Simulation summary

Formula, Space group, Functional, Remark, Result
Mg7 Pd2 Zn2, #12, DFT (r2SCAN), -, shear modulus G 35.8 GPa; elastic modulus 90.7 GPa; Poisson ratio 0.27; D_calc 4.27 g cm⁻³; B 64.7 GPa; universal anisotropy index A^U 0.78
Po3 Sc2, #12, r2SCAN+rVV10, -, "plasma energy ħω_p 0.26 eV; root mean square (RMS) electron velocity on the Fermi surface 2.35 ×10⁵ m/s; ħω_p,min 0.24 eV; highest plasma frequency ωp in any direction 0.28 eV"
BaNi3Au2, P6/mmm, DFT (r2SCAN), -, mean Bader basin volume V_Bader of Ba 23.1 Å³; mean Bader basin volume V_Bader of Ni 14.6 Å³; mean Bader basin volume V_Bader of Au 20.4 Å³
La2SbTe3, P4/nmm, r2SCAN+rVV10, -, atomic volume 31.4 A^3/atom
Al1 Au1 Ca1, #189, DFT (r2SCAN), -, Al quadrupolar coupling constant CQ (absolute value) 1.96 MHz; highest nuclear quadrupole resonance frequency of aluminum 0.581 MHz
ZrTiW4, F-43m, DFT (r2SCAN), -, real part of the dielectric function at 633 nm 7.6; Im(ε) at 633 nm 35
Cu1 Fe1 La3, #12, DFT (r2SCAN), -, local magnetic moment on Fe 2.55 μ_B
Ba3 Ga2 Zn1, #65, DFT (r2SCAN), -, Ga quadrupolar coupling constant CQ (absolute value) 2.90 MHz; highest nuclear quadrupole resonance frequency of gallium 1.51 MHz
Ni4 Sb3 Te5, #146, DFT (r2SCAN), "metallic, and in good metals electrons carry most of the heat", "κe (Wiedemann–Franz, 300 K) 22 W/(m K); B/G ratio 1.77; longitudinal wave velocity 4.28 km/s; speed of sound (transverse waves) 2.43 km/s; Debye velocity 2.70 km/s; Debye temperature (ΘD) 290 K; minimal lattice thermal conductivity (k_min) 0.66 W/(m K)"
As3 Mn4 Rh2, #38, DFT (r2SCAN), -, atomic volume 15.2 A^3/atom
Pd3Se2S, P42/mbc, DFT (r2SCAN), -, average Pd Bader charge 0.27 e; average Se Bader charge -0.20 e; average S Bader charge -0.40 e
Cu3 O12 Sn4, #204, DFT (r2SCAN), -, interband ε2 at 0.5 eV 0.00; interband ε2 at 0.75 eV 0.00; interband ε2 at 1 eV 0.00; interband ε2 at 1.25 eV 0.20; interband ε2 at 1.5 eV 2.3; interband ε2 at 2 eV 5.1
Pr2 Te6 Tl3 Tm1, #12, r2SCAN+rVV10, 4f levels left out, E_above_hull 5 meV/atom; D_calc 7.17 g cm⁻³; formation energy per atom including spin-orbit coupling -1.196 eV/atom
Bi1 Sc2 Se1, #160, DFT (r2SCAN), -, atomic volume 23.7 A^3/atom
Au1 Cr1 O2, #166, r2SCAN+U, -, maximum spin moment within an atomic sphere 2.48 μ_B
Tl3La3NpS8, R-3m, r2SCAN+rVV10, -, electron effective mass mn* (density of states) 8.1 mₑ; 300 K effective density of conduction-band states NC 5.8e+20 cm^-3; spacing of the two lowest conduction bands in the spin channel of the CBM 0.00 eV; mh* 0.88 mₑ; hole DOS effective mass 1.6 mₑ; effective density of states at the valence band edge at room temperature 4.9e+19 cm^-3
Al1 Ni1 Ti2, #139, DFT (r2SCAN), -, net magnetization 0.00 Bohr magnetons per atom
Cl6 Ru1 V1, #157, r2SCAN+U+rVV10, -, bulk modulus B0 18 GPa
Cu3 F12 K2 Mg1, #166, DFT (r2SCAN), -, potassium 3p occupation number per atom 6.0; centroid of the occupied K 3p PDOS (EF = 0) -12.33 eV; copper 3d occupation number per atom 8.8; centroid of the occupied Cu 3d PDOS (EF = 0) -3.98 eV; fluorine 2p occupation number per atom 5.7; centroid of the occupied F 2p PDOS (EF = 0) -3.90 eV
Ba2Br3Cl, P-4m2, r2SCAN+rVV10 shifted to the HSE06 gap, -, "direct optical absorption onset E_onset at 1 μm⁻¹ 6.17 eV; theoretical absorption onset relative to the band gap 0.28 eV; direct optical absorption onset E_onset at 10 μm⁻¹ 6.57 eV; linear absorption coefficient (direct transitions, 589 nm) 0.00 per μm; ideal PCE at 0.5 μm absorber thickness (direct transitions only) 0.0 %"
Au1 Ba2 Pd1 Sb2, #187, r2SCAN+rVV10, -, "plasma energy ħω_p 3.18 eV; root mean square (RMS) electron velocity on the Fermi surface 7.18 ×10⁵ m/s; figure of merit ρ0λ 35.6 ×10⁻¹⁶ Ω m²; ħω_p,min 0.21 eV; highest plasma frequency ωp in any direction 3.89 eV; resistivity × MFP along the best axis 23.8 ×10⁻¹⁶ Ω m²"
Ir1 Sr1 Ti1, #129, DFT (r2SCAN), -, real part of the dielectric function at 633 nm 2.0; Im(ε) at 633 nm 17
Cl9 Mn2 Na1 Tl3, #164, hybrid DFT (HSE06), -, largest magnitude of the magnetisation integrated over one Mn-centred atomic sphere 4.17 μ_B
Be2 Cl6 Cs1 K1, #15, r2SCAN+rVV10, -, theoretical minimum vertical gap between the valence and conduction bands 6.00 eV
Ga3 Rh1 Sc2, #194, DFT (r2SCAN), -, net magnetization 0.05 Bohr magnetons per atom
Cl4 Na2 Sr1, #63, r2SCAN+rVV10, -, E_above_hull 29 meV/atom; E_coh per atom 3.81 eV/atom; D_calc 2.70 g cm⁻³
Pd12 Sn3 Zr1, #123, DFT (r2SCAN), -, tin 5p occupation number per atom 2.4; centroid of the occupied Sn 5p PDOS (EF = 0) -4.42 eV
Br2 C1 Lu2, #166, r2SCAN+rVV10, -, E_above_hull 0.0 meV/atom; E_coh per atom 5.52 eV/atom; D_calc 7.90 g cm⁻³
Mn1 Pd7 Sb2 Te2, #139, DFT (r2SCAN), -, abs(m_spin) on Mn (SOC) 4.21 μ_B; total spin magnetic moment with spin-orbit coupling 4.41 μB per formula unit
Br7 Ga3 Th1, #8, r2SCAN+rVV10, -, mean Bader basin volume V_Bader of Ga 27.3 Å³; mean Bader basin volume V_Bader of Th 21.4 Å³; mean Bader basin volume V_Bader of Br 36.7 Å³
K1 Np1 O4 Rb2, #12, DFT (r2SCAN), -, Np–O nearest-neighbor distance 1.99 angstrom; K–O nearest-neighbor distance 2.69 angstrom; Rb–O nearest-neighbor distance 2.77 angstrom
C8H3ClO3, #2, r2SCAN+rVV10, -, atomic volume 11.8 A^3/atom